At the HSE06 hybrid DFT level, interstitial H near the interface of amorphous Al2O3 on amorphous In3GaZn2O8 (0.5 Å into the amorphous In3GaZn2O8 from interface 1, bonded to 1 O at charge +1, bonded to 1 Ga + 1 Zn at charge -1) (remark: one site in one model; one charge is only metastable; this method missed its lab check) shows a thermodynamic transition level ε(+1/-1) relative to the valence band maximum of amorphous Al₂O₃ of 3.70 eV and an E_C − E_t (+1/-1, a-Al₂O₃) of 1.74 eV.